First-principles data

[TaO(C₆H₅O₃)(OH)₃]⁻(aq), distorted octahedral, singlet, ligand bound by 1 carbonyl O and 1 phenolic O; ligand, in any protonation state: maltolate; B3LYP-D4/C-PCM with no outer waters; O–H distance for the bond involving the most positive hydrogen atom 0.968 Å; zero point energy EZP 374.3 kJ mol⁻¹; Ta coordination number 6
water-solvated [Ga(C₂H₃O₂)₃(H₂O)₃] complex, octahedral, singlet, ligand bound by 3 carboxyl O; ligand, in any protonation state: acetate; B3LYP-D4/C-PCM with no outer waters; O–H distance for the bond involving the most positive hydrogen atom 0.972 Å; zero point energy EZP 600.4 kJ mol⁻¹; Ga coordination number 6
aqueous [Zr(C4H4O6)(OH)(H2O)4]⁺, distorted pentagonal bipyramidal, singlet, ligand bound by 1 alcohol O and 1 carboxyl O, protonated at alcohol O and carboxyl O; ligand, in any protonation state: L-tartrate; B3LYP-D4/C-PCM with no outer waters; O–H distance for the bond involving the most positive hydrogen atom 0.972 Å; zero point energy EZP 537.1 kJ mol⁻¹; Zr coordination number 7
[PtBr(H₂O)₃]⁺ cation in water, singlet with a square-planar ligand arrangement; B3LYP-D4/C-PCM with no outer waters; O–H distance for the bond involving the most positive hydrogen atom 0.976 Å; zero point energy EZP 205.9 kJ mol⁻¹; Pt coordination number 4